Simulation summary

At the r²SCAN level, Cr2Mn3C2 (space group C2/c, No. 15) shows a closest Cr–C contact distance of 2.02 angstrom and a closest Mn–C contact distance of 2.05 angstrom.
According to r²SCAN, BaYCuSi3 (space group Fmmm, No. 69) has a closest Cu–Si contact distance of 2.30 angstrom, a closest Si–Si contact distance of 2.32 angstrom, a closest Y–Si contact distance of 3.12 angstrom and a closest Ba–Cu contact distance of 3.27 angstrom.
At the r²SCAN level, UCTe (space group P4/nmm, No. 129) shows a closest U–C contact distance of 2.27 angstrom and a closest U–Te contact distance of 3.20 angstrom.
At the r²SCAN+rVV10 level, Cs2Pa2PuTe6 (space group C2/m) shows a closest Pa–Te contact distance of 3.11 angstrom, a closest Pu–Te contact distance of 3.19 angstrom and a closest Cs–Te contact distance of 3.80 angstrom.
According to r²SCAN, Cr2MnRu (space group Pmmm, No. 47) has a closest Cr–Cr contact distance of 2.59 angstrom and a closest Mn–Ru contact distance of 2.59 angstrom.
According to r²SCAN, Au2Al (space group Pnma, No. 62) has a closest Au–Al contact distance of 2.63 angstrom.
According to r²SCAN, Ir5Sn6Bi (space group I4mm, No. 107) has a closest Ir–Sn contact distance of 2.63 angstrom and a closest Ir–Bi contact distance of 2.68 angstrom.
At the r²SCAN level, Cr2Rh2N (space group R-3m) shows a closest Cr–N contact distance of 2.00 angstrom and a closest Cr–Rh contact distance of 2.59 angstrom.
According to r²SCAN, CuCrTiS4 (space group P2, No. 3) has a closest Cu–S contact distance of 2.34 angstrom, a closest Ti–S contact distance of 2.38 angstrom and a closest Cr–S contact distance of 2.40 angstrom.
According to r²SCAN, Hf3Zr3GaBi2 (space group P-62m) has a closest Hf–Ga contact distance of 2.69 angstrom, a closest Hf–Bi contact distance of 2.99 angstrom and a closest Zr–Ga contact distance of 3.01 angstrom.
At the r²SCAN level, Ca5Ag2In (space group I4/mcm, No. 140) shows a closest Ag–Ag contact distance of 2.81 angstrom, a closest Ca–Ag contact distance of 3.18 angstrom and a closest Ca–In contact distance of 3.40 angstrom.
According to r²SCAN+U, ZrVSi2O7 (space group C2, No. 5) has a closest Si–O contact distance of 1.60 angstrom, a closest Zr–O contact distance of 2.09 angstrom and a closest V–O contact distance of 2.13 angstrom.
At the r²SCAN level, PuSeS (space group P21/c, No. 14) shows a closest Se–Se contact distance of 2.54 angstrom and a closest Pu–S contact distance of 2.86 angstrom.
At the r²SCAN level, Sr2IrIn6 (space group P-3m1, No. 164) shows a closest Ir–In contact distance of 2.72 angstrom and a closest Sr–In contact distance of 3.40 angstrom.
At the r²SCAN level, Sc2ZrPd (space group P4/mmm, No. 123) shows a closest Sc–Pd contact distance of 2.84 angstrom and a closest Sc–Zr contact distance of 3.20 angstrom.
According to r²SCAN+rVV10, C12H5Cl2F4Hg2NO2 (space group P21, No. 4) has a closest H–C contact distance of 1.08 angstrom, a closest N–O contact distance of 1.22 angstrom, a closest C–F contact distance of 1.33 angstrom, a closest C–C contact distance of 1.38 angstrom, a closest Hg–C contact distance of 2.06 angstrom and a closest Hg–Cl contact distance of 2.33 angstrom.
According to r²SCAN, Ag6Zn2Ga (space group C2/c, No. 15) has a closest Ag–Zn contact distance of 2.69 angstrom and a closest Ag–Ga contact distance of 2.71 angstrom.
According to r²SCAN, RbPrHP3O10 (space group P-1, No. 2) has a closest H–O contact distance of 1.02 angstrom, a closest P–O contact distance of 1.49 angstrom, a closest Pr–O contact distance of 2.42 angstrom and a closest Rb–O contact distance of 2.85 angstrom.
At the r²SCAN level, Mg8Cu2Zn (space group Immm, No. 71) shows a closest Mg–Cu contact distance of 2.74 angstrom, a closest Mg–Mg contact distance of 2.85 angstrom and a closest Mg–Zn contact distance of 2.87 angstrom.
At the r²SCAN level, rhombohedral Y2Fe17N3 shows a closest Fe–N contact distance of 1.89 angstrom, a closest Fe–Fe contact distance of 2.41 angstrom and a closest Y–N contact distance of 2.51 angstrom.
At the r²SCAN+rVV10 level, TaHSe (space group P-3m1) shows a closest H–H contact distance of 1.89 angstrom, a closest Ta–H contact distance of 1.93 angstrom and a closest Ta–Se contact distance of 2.58 angstrom.
According to r²SCAN, Pd5ZnAl2 (space group I4/mmm, No. 139) has a closest Pd–Al contact distance of 2.56 angstrom, a closest Pd–Pd contact distance of 2.77 angstrom and a closest Pd–Zn contact distance of 2.77 angstrom.
At the r²SCAN+rVV10 level, C10H13N3O7 (space group P21) shows a closest H–N contact distance of 1.02 angstrom, a closest C–H contact distance of 1.08 angstrom, a closest C–O contact distance of 1.21 angstrom, a closest O–N contact distance of 1.23 angstrom and a closest C–C contact distance of 1.38 angstrom.
At the r²SCAN level, Ir5CuZn6 (space group Cmmm, No. 65) shows a closest Ir–Zn contact distance of 2.56 angstrom and a closest Cu–Zn contact distance of 2.58 angstrom.